First-principles data

## bare TiN(100), bis(ethylcyclopentadienyl)ruthenium adsorbed on a full inhibitor layer of octylphosphonic acid (bound by OctPO3H2 → PC8H18O3* + ½ H2; 5.0 per nm²), 1.78 nm² cell, gas at 10 Pa
transition-state theory on r2SCAN+rVV10 results
remark: not checked against measurements; its electronic state is in doubt; with estimated vibrations
log10 of the equilibrium site occupancy (fraction of sites) by the intact molecule at 250 °C, neglecting reactions: -9.2

## a-SiO2 with a surface OH coverage of 4.1 per nm², dicarbonyl(methylcyclopentadienyl)(nitrosyl)molybdenum adsorbed on a full inhibitor layer of acetic acid (bound by AcOH + OH* → C2H3O2* + H2O; 3.4 per nm²), less one molecule per cell,, surface cell area 1.45 nm², p = 10 Pa
transition-state theory on r2SCAN+rVV10 results
remark: not checked against measurements; one patch of a glass that a learned potential made; the slab has a lower form; with estimated vibrations
log10 of the equilibrium site occupancy (fraction of sites) by the intact molecule at 250 °C, neglecting reactions: -7.3

## a-HfO2 with a surface OH coverage of 6.7 per nm², tetrakis(dimethylamido)hafnium adsorbed on a full inhibitor layer of isopropanol (bound by iPrOH + OH* → C3H7O* + H2O; 5.0 per nm²), less one molecule per cell,, surface cell area 1.19 nm², p = 10 Pa
transition-state theory on HSE06-D3(BJ)//r2SCAN+rVV10 results
remark: not checked against measurements; one patch of a glass that a learned potential made; with estimated vibrations
log10 of the equilibrium site occupancy (fraction of sites) by the intact molecule at 250 °C, neglecting reactions: -8.9

## clean (111) surface of copper, RuO4 adsorbed on a full inhibitor layer of thiophene (bound by thiophene → C4H3S* + ½ H2; 4.7 per nm²), surface cell area 1.48 nm², p = 10 Pa
transition-state theory on rev-vdW-DF2//r2SCAN+rVV10 results
remark: not checked against measurements; it binds more strongly between the inhibitors; the adsorbed precursor is ionized, so this holds only at about one per cell; with estimated vibrations
log10 of the equilibrium site occupancy (fraction of sites) by the intact molecule at 250 °C, neglecting reactions: -4.2

## bare W(110), triisobutylaluminium adsorbed on a full inhibitor layer of aniline (bound by aniline → C6H6N* + ½ H2; 2.7 per nm²), 1.48 nm² cell, gas at 10 Pa
transition-state theory on optB88-vdW//r2SCAN+rVV10 results
remark: not checked against measurements; with estimated vibrations
log10 of the equilibrium site occupancy (fraction of sites) by the intact molecule at 250 °C, neglecting reactions: -0.8

## bare Ru(0001), HfI4 adsorbed on a full inhibitor layer of bis(dimethylamino)dimethylsilane (bound by SiMe2(NMe2)2 → SiC6H17N2* + ½ H2; 1.9 per nm²), less one molecule per cell,, 1.57 nm² cell, gas at 10 Pa
transition-state theory on optB88-vdW//r2SCAN+rVV10 results
remark: not checked against measurements; with estimated vibrations
log10 of the equilibrium site occupancy (fraction of sites) by the intact molecule at 250 °C, neglecting reactions: 0.0